Calculated properties

Mg₂Zn₂CdO₅ (#8) by DFT-LDA => E_f -1.95 eV/atom
CsRbLiInH₆ (#156) by r2SCAN meta-GGA => E_f -0.20 eV/atom